Calculated properties

Crystal  Symmetry  Theory  Result
InSbS  C2/m, No. 12  r²SCAN+rVV10  hole density of states mass 1.3 m_e; effective density of valence states at 300 K 3.5e+19 per cm³; distance to the next valence band 0.51 eV
BiAlCl6  P21/c, No. 14  r²SCAN+rVV10  hole density of states mass 22 m_e; effective density of valence states at 300 K 2.5e+21 per cm³; distance to the next valence band 0.00 eV
AlSe2  C2/m, No. 12  r²SCAN+rVV10  hole density of states mass 1.1 m_e; effective density of valence states at 300 K 2.9e+19 per cm³; distance to the next valence band 0.30 eV
NiTeO4  Imma, No. 74  r²SCAN+U+rVV10  hole density of states mass 3.1 m_e; effective density of valence states at 300 K 1.4e+20 per cm³; distance to the next valence band of its spin 0.06 eV
CuOF2  C2/m  r²SCAN+rVV10  hole density of states mass 12 m_e; effective density of valence states at 300 K 1.1e+21 per cm³; distance to the next valence band of its spin 0.13 eV
Rh2S2BrCl  Cm  r²SCAN+rVV10  hole density of states mass 2.8 m_e; effective density of valence states at 300 K 1.2e+20 per cm³; distance to the next valence band 0.28 eV
InSb2Se4Br  C2/m, No. 12  r²SCAN+rVV10  hole density of states mass 1.2 m_e; effective density of valence states at 300 K 3.4e+19 per cm³; distance to the next valence band 0.08 eV
C12H12DyNaO12  C2221, No. 20  r²SCAN+rVV10  hole density of states mass 5.5 m_e; effective density of valence states at 300 K 3.3e+20 per cm³; distance to the next valence band 0.27 eV
SrMg2I6  C2/m, No. 12  r²SCAN+rVV10  hole density of states mass 2.1 m_e; effective density of valence states at 300 K 7.5e+19 per cm³; distance to the next valence band 0.00 eV
C8H12N2NiO4S2  P21, No. 4  r²SCAN+rVV10  hole density of states mass 2.8 m_e; effective density of valence states at 300 K 1.2e+20 per cm³; distance to the next valence band of its spin 0.00 eV; distance to the valence top of the other spin 0.41 eV
ThS3  Cmcm, No. 63  r²SCAN+rVV10  hole density of states mass 1.8 m_e; effective density of valence states at 300 K 6.1e+19 per cm³; distance to the next valence band 0.44 eV
BiI2Br  C2/m  r²SCAN+rVV10  hole density of states mass 1.7 m_e; effective density of valence states at 300 K 5.5e+19 per cm³; distance to the next valence band 0.11 eV
GaCl  C2/m  r²SCAN+rVV10  hole density of states mass 1.2 m_e; effective density of valence states at 300 K 3.4e+19 per cm³; distance to the next valence band 2.75 eV
YPaS4  C2/m  r²SCAN+rVV10  hole density of states mass 1.1 m_e; effective density of valence states at 300 K 2.9e+19 per cm³; distance to the next valence band 0.77 eV
CsTl2F3  Pmc21, No. 26  r²SCAN+rVV10  hole density of states mass 2.7 m_e; effective density of valence states at 300 K 1.1e+20 per cm³; distance to the next valence band 0.73 eV
Y2CdCl8  C2/m  r²SCAN+rVV10  hole density of states mass 6.7 m_e; effective density of valence states at 300 K 4.3e+20 per cm³; distance to the next valence band 0.13 eV
C10H16Ag2Br4N4  P21/c, No. 14  r²SCAN+rVV10  hole density of states mass 3.1 m_e; effective density of valence states at 300 K 1.4e+20 per cm³; distance to the next valence band 0.00 eV
Lu2Te5O13  P-1, No. 2  r²SCAN+rVV10  hole density of states mass 3.4 m_e; effective density of valence states at 300 K 1.6e+20 per cm³; distance to the next valence band 0.11 eV
Sn2SeS  Pmc21, No. 26  r²SCAN+rVV10  hole density of states mass 0.53 m_e; effective density of valence states at 300 K 9.7e+18 per cm³; distance to the next valence band 0.28 eV
C4H5DyN2O7S  P21/c, No. 14  r²SCAN+rVV10  hole density of states mass 3.4 m_e; effective density of valence states at 300 K 1.5e+20 per cm³; distance to the next valence band 0.01 eV
PbMn2I6  C2/m, No. 12  r²SCAN+U+rVV10  hole density of states mass 2.4 m_e; effective density of valence states at 300 K 9.1e+19 per cm³; distance to the next valence band of its spin 0.00 eV
NaRhBr4  C2/m, No. 12  r²SCAN+rVV10  hole density of states mass 3.9 m_e; effective density of valence states at 300 K 1.9e+20 per cm³; distance to the next valence band 0.37 eV
MnSb4S7  C2/m  r²SCAN+rVV10  hole density of states mass 1.9 m_e; effective density of valence states at 300 K 6.4e+19 per cm³; distance to the next valence band of its spin 0.04 eV
Sn2VF6  C2/m, No. 12  r²SCAN+U+rVV10  hole density of states mass 7.8 m_e; effective density of valence states at 300 K 5.5e+20 per cm³; distance to the next valence band of its spin 0.08 eV